Computed values

bare Cu2O(111), Zn atom (in C2H5Zn; bonded to C, and to 2 O and Cu of the surface) of reacted ZnEt2 (split into C2H5Zn (on Cu and O) and C2H5O (with O from the slab, with no bond to the surface)), coverage 0.81 per nm² by HSE06 ΔSCF on r2SCAN+rVV10 geometries (remark: not checked against measurements; another termination may be more stable; the surface is metastable, as it has a lower form; includes a rearrangement of the slab; other products may be lower) => core-level Zn 2p3/2 binding-energy shift (relative to Zn bonded to 2 C in gaseous ZnEt2) -1.27 eV
interstitial La in amorphous TiB₂, atom relaxed after insertion at the largest voids, unweighted mean over sites by PBEsol on r2SCAN geometries (remark: not checked against measurements; a learned potential made the glass; the glass settled further at some sites) => solution energy (against bulk La) 0.39 eV
monoclinic ZrO₂ (space group P2₁/c), Mg at the Zr position complexed with Nb at the Zr position (MgZr–NbZr), charge -2, spin 1/2, about C1 symmetry, nucleus: O with 3 Zr at 2.13 to 2.27 Å and 1 Nb at 2.19 Å, 2.19 Å from the atom with the most spin by DD-PBE0 on HSE06 geometries (remark: the sign means little, as η is near 1) => quadrupole coupling eQVzz/h of ¹⁷O 1.02 MHz
bixbyite In₂O₃, Sn at the In position complexed with a missing In atom (SnIn–VIn), In sites with 6 O ligands, mean bond length 2.18 Å, and 6 O ligands, mean bond length 2.19 Å, net spin moment 1 μB when the charge is +1 and 0 μB when it is 0 by HSE06 hybrid DFT (remark: one charge is never the lowest (negative U); a lower electronic state was found; such energies were too low in their lab check) => vertical photoionization energy (electron release from charge 0) 2.13 eV